Computed values

CrCoSi in Pnma by r²SCAN => average volume of chromium atoms by Bader partitioning 10.5 Å³, average volume of cobalt atoms by Bader partitioning 12.7 Å³, average volume of silicon atoms by Bader partitioning 12.7 Å³
Cs2MgU3O12 in R-3m by r²SCAN => formation energy from the elements -2.83 eV/atom
BaCu<sub>5</sub>P<sub>3</sub> in Cmcm by r²SCAN => electric field gradient V<sub>zz</sub> at Ba 3.75 ×10²¹ V/m², EFG asymmetry (Ba) 0.43, unsigned quadrupole coupling constant (QCC) of Ba 21.4 MHz, highest ν<sub>NQR</sub>(Ba) 11.0 MHz
RbNp(SO4)2 in P21/c by r²SCAN => energy separation to the next valence band of the same spin 0.00 eV, E<sub>VBM</sub> − E<sub>VBM</sub>(opposite spin) 2.98 eV
Mg<sub>2</sub>Pd<sub>8</sub>Sn in C2/m by HSE06 => computed E<sub>gap</sub> 0.00 eV
Li<sub>2</sub>CdSb in Fm-3m by r²SCAN => Im ε<sub>inter</sub> at ħω = 3 eV 15, Im ε<sub>inter</sub> at ħω = 5 eV 4.9
BaSr<sub>2</sub>V<sub>2</sub>O<sub>8</sub> in R-3m by r²SCAN => bulk modulus B 87 GPa
YZr<sub>2</sub>N<sub>3</sub> in P-3m1 by r²SCAN => Im ε<sub>inter</sub> at ħω = 0.5 eV 17, Im ε<sub>inter</sub> at ħω = 0.75 eV 40, Im ε<sub>inter</sub> at ħω = 1 eV 14, Im ε<sub>inter</sub> at ħω = 1.25 eV 5.9, Im ε<sub>inter</sub> at ħω = 1.5 eV 3.2, Im ε<sub>inter</sub> at ħω = 2 eV 1.3